HfZrTi2O8 in Pm, No. 6; PET-MAD-S 1.6 (machine-learned potential) (remark: doubtful: the cell and its end members may not have kept one structure); mixing enthalpy with respect to P21/m ZrTiO4 and P21/m HfTiO4: 0.202 meV/atom